## Cs₂CuH₄ (#139)
GGA-PBEsol results
formation enthalpy: -0.04 eV/atom

## Lu₂GeSe (#166)
PET-OMat-S (machine-learned potential) results
formation enthalpy: -1.30 eV/atom

## Hf₂V₂C₃N (#166)
PET-MAD-S 1.6 (machine-learned potential) results
formation enthalpy: -1.08 eV/atom

## Co₃Pt₃NiSn (#38)
r²SCAN results
formation enthalpy: -0.13 eV/atom

## BaPb₂Te₃ (#164)
r²SCAN results
formation enthalpy: -1.02 eV/atom

## CsY₂TlSe₄ (#187)
SG4 results
formation enthalpy: -1.52 eV/atom

## VNbWRu3 (P4mm)
r²SCAN results
formation enthalpy: -0.15 eV/atom

## WMg₆ (#225)
PET-OMat-S (machine-learned potential) results
formation enthalpy: 0.32 eV/atom

## CoPt₂Ni₈ (#12)
SevenNet-0 (machine-learned potential) results
formation enthalpy: 0.00 eV/atom

## Ca₆SnSiNF (#216)
r²SCAN results
formation enthalpy: -1.34 eV/atom

## InAlPAs (I41md)
PET-MAD-S 1.6 (machine-learned potential) results
formation enthalpy: -0.19 eV/atom

## ReO3-type WO₃
r²SCAN results
formation enthalpy: -2.28 eV/atom
experiment: formation enthalpy -843 kJ/mol (ReO3 type)